According to r2SCAN molecular dynamics, a recoiling P atom in gallium phosphide (F$\bar{4}$3m, cubic) (4-fold coordinated by Ga, 144 atoms in the cell, 0 K, knock-on direction ≈3° from [100] and 52° from an outward bond vector, Ga atom 4.2 Å ahead and 1.8 Å off that line, one run with recoil energy 13.1 eV) has an instantaneous KE of the primary recoil (t = 3.76 fs) of 12.38 eV, an instantaneous KE of the primary recoil (t = 5.04 fs) of 11.85 eV, an instantaneous KE of the primary recoil (t = 7.69 fs) of 10.47 eV, an instantaneous KE of the primary recoil (t = 12.04 fs) of 8.13 eV, an instantaneous KE of the primary recoil (t = 17.01 fs) of 6.22 eV and an instantaneous KE of the primary recoil (t = 26.73 fs) of 4.54 eV. At the HSE06 on r2SCAN geometries level, an O atom (bonded to 2 In and 2 Zn; 2.90 Å from the defect) at an O vacancy with one H 2.8 Å away (charge -1; as H on metal; the missing O was bonded to 3 In; the metals nearest to the vacant site are In at 1.4 Å, Zn at 2.0 Å, Zn at 2.4 Å, In at 2.5 Å and Zn at 3.2 Å) in amorphous In-Zn mixed oxide with a molar In-to-Zn ratio of 2:1 (remark: such values missed their lab check; a learned potential made the glass; the structure isn't a minimum in HSE06; it may ionize in a larger cell; metals trap two of the electrons, and in HSE06 such forms are almost never as stable as charge +1; the sign means little, as η is near 1) shows a ¹⁷O quadrupole coupling constant (C_Q) of 1.91 MHz.